First-principles data

[Ziman's formula (on r2SCAN's electron-phonon coupling, with PBEsol's spin-orbit correction)] Hf3C2O (P-3m1, trigonal), spin-orbit: if heavy: r2SCAN phonon-limited temperature coefficient of resistivity α at 300 K with any correction for spin-orbit coupling = 0.423 % per K
[Ziman's formula (on r2SCAN's electron-phonon coupling, with PBEsol's spin-orbit correction)] YSn2 (Cmcm, orthorhombic), spin-orbit: if heavy: r2SCAN phonon-limited temperature coefficient of resistivity α at 300 K with any correction for spin-orbit coupling = 0.347 % per K
[Ziman's formula (on r2SCAN's electron-phonon coupling, with PBEsol's spin-orbit correction)] Th2CH2 (P-3m1, trigonal), spin-orbit: if heavy: r2SCAN phonon-limited temperature coefficient of resistivity α at 300 K with any correction for spin-orbit coupling = 0.427 % per K
[Ziman's formula (on r2SCAN's electron-phonon coupling, with PBEsol's spin-orbit correction)] Hf3C2N (P-3m1, trigonal): r2SCAN phonon-limited temperature coefficient of resistivity α at 300 K with any correction for spin-orbit coupling = 0.469 % per K
[Ziman's formula (on r2SCAN's electron-phonon coupling, with PBEsol's spin-orbit correction)] TiW2Tc (F-43m), spin-orbit: if heavy: r2SCAN phonon-limited temperature coefficient of resistivity α at 300 K with any correction for spin-orbit coupling = 0.384 % per K
[Ziman's formula (on r2SCAN's electron-phonon coupling, with PBEsol's spin-orbit correction)] K5Li2Sr2Te3 (P-3m1, trigonal), spin-orbit: if heavy: r2SCAN phonon-limited temperature coefficient of resistivity α at 300 K with any correction for spin-orbit coupling = 0.350 % per K
[Ziman's formula (on r2SCAN's electron-phonon coupling, with PBEsol's spin-orbit correction)] Sc8Sb7Te (Fm-3m, cubic), spin-orbit: if heavy: r2SCAN phonon-limited temperature coefficient of resistivity α at 300 K with any correction for spin-orbit coupling = 0.372 % per K
[Ziman's formula (on r2SCAN's electron-phonon coupling, with PBEsol's spin-orbit correction)] Bi3Te4 (R-3m): r2SCAN phonon-limited temperature coefficient of resistivity α at 300 K with any correction for spin-orbit coupling = 0.338 % per K
[Ziman's formula (on r2SCAN's electron-phonon coupling, with PBEsol's spin-orbit correction)] RbZn2Sb2 (P-3m1, trigonal): r2SCAN phonon-limited temperature coefficient of resistivity α at 300 K with any correction for spin-orbit coupling = 0.343 % per K
[Ziman's formula (on r2SCAN's electron-phonon coupling, with PBEsol's spin-orbit correction)] TiNbSi2Te2 (P4mm, tetragonal), spin-orbit: if heavy: r2SCAN phonon-limited temperature coefficient of resistivity α at 300 K with any correction for spin-orbit coupling = 0.382 % per K
[Ziman's formula (on r2SCAN's electron-phonon coupling, with PBEsol's spin-orbit correction)] Pd3Te4 (R-3m, rhombohedral), spin-orbit: if heavy: r2SCAN phonon-limited temperature coefficient of resistivity α at 300 K with any correction for spin-orbit coupling = 0.345 % per K
[Ziman's formula (on r2SCAN's electron-phonon coupling, with PBEsol's spin-orbit correction)] Lu2SnC (R-3m, rhombohedral), spin-orbit: if heavy: r2SCAN phonon-limited temperature coefficient of resistivity α at 300 K with any correction for spin-orbit coupling = 0.341 % per K
[Ziman's formula (on r2SCAN's electron-phonon coupling, with PBEsol's spin-orbit correction)] CaIn2Te3 (P-3m1, trigonal), spin-orbit: if heavy: r2SCAN phonon-limited temperature coefficient of resistivity α at 300 K with any correction for spin-orbit coupling = 0.340 % per K
[Ziman's formula (on r2SCAN's electron-phonon coupling, with PBEsol's spin-orbit correction)] ScTe3 (Cmcm, orthorhombic), spin-orbit: if heavy: r2SCAN phonon-limited temperature coefficient of resistivity α at 300 K with any correction for spin-orbit coupling = 0.346 % per K
[Ziman's formula (on r2SCAN's electron-phonon coupling, with PBEsol's spin-orbit correction)] Sc4Rh3Ir (I4/mmm, tetragonal): r2SCAN phonon-limited temperature coefficient of resistivity α at 300 K with any correction for spin-orbit coupling = 0.374 % per K
[Ziman's formula (on r2SCAN's electron-phonon coupling, with PBEsol's spin-orbit correction)] Sc3BiSb2 (Cmcm, orthorhombic): r2SCAN phonon-limited temperature coefficient of resistivity α at 300 K with any correction for spin-orbit coupling = 0.368 % per K
[Ziman's formula (on r2SCAN's electron-phonon coupling, with PBEsol's spin-orbit correction)] Ti2TlC (R-3m, rhombohedral): r2SCAN phonon-limited temperature coefficient of resistivity α at 300 K with any correction for spin-orbit coupling = 0.416 % per K
[Ziman's formula (on r2SCAN's electron-phonon coupling, with PBEsol's spin-orbit correction)] Lu2Th3Sn3B (P63/mcm, hexagonal), spin-orbit: if heavy: r2SCAN phonon-limited temperature coefficient of resistivity α at 300 K with any correction for spin-orbit coupling = 0.364 % per K
[Ziman's formula (on r2SCAN's electron-phonon coupling, with PBEsol's spin-orbit correction)] Hf3C2Te (P63/mmc, hexagonal), spin-orbit: if heavy: r2SCAN phonon-limited temperature coefficient of resistivity α at 300 K with any correction for spin-orbit coupling = 0.419 % per K
[Ziman's formula (on r2SCAN's electron-phonon coupling, with PBEsol's spin-orbit correction)] LuYAsTe (R3m), spin-orbit: if heavy: r2SCAN phonon-limited temperature coefficient of resistivity α at 300 K with any correction for spin-orbit coupling = 0.353 % per K
[Ziman's formula (on r2SCAN's electron-phonon coupling, with PBEsol's spin-orbit correction)] Sc4Sb3Te (Cmmm): r2SCAN phonon-limited temperature coefficient of resistivity α at 300 K with any correction for spin-orbit coupling = 0.369 % per K
[Ziman's formula (on r2SCAN's electron-phonon coupling, with PBEsol's spin-orbit correction)] Hf4Al4C7 (P-3m1, trigonal), spin-orbit: if heavy: r2SCAN phonon-limited temperature coefficient of resistivity α at 300 K with any correction for spin-orbit coupling = 0.495 % per K
[Ziman's formula (on r2SCAN's electron-phonon coupling, with PBEsol's spin-orbit correction)] TiSiTe (P4/nmm, tetragonal), spin-orbit: if heavy: r2SCAN phonon-limited temperature coefficient of resistivity α at 300 K with any correction for spin-orbit coupling = 0.406 % per K
[Ziman's formula (on r2SCAN's electron-phonon coupling, with PBEsol's spin-orbit correction)] Sc8Tc4Cu3Au (Pm-3m, cubic), spin-orbit: if heavy: r2SCAN phonon-limited temperature coefficient of resistivity α at 300 K with any correction for spin-orbit coupling = 0.373 % per K